Simulation summary

formula	symmetry	case	functional	average displacement of first-nearest-neighbor atoms away from the defect site [Å]	maximum host-atom displacement Δr_max [Å]
Mg3CdF8	Cmmm	neutral Mg vacancy (site 1 of 2), 24-atom cell	DFT (PBEsol)	0.170	0.238
Pt9Mn2Hf	P4/mmm	neutral v_Pt (site 4 of 4), 24 atoms/cell	r2SCAN meta-GGA	-0.029	0.065
NbSi4C5	R3m	neutral Si_Nb, 40 atoms/cell	r2SCAN meta-GGA	-0.163	0.228
Zr2Al2Si2C5	R-3m	neutral Si-on-Zr antisite, 33-atom cell	r2SCAN meta-GGA	-0.039	0.120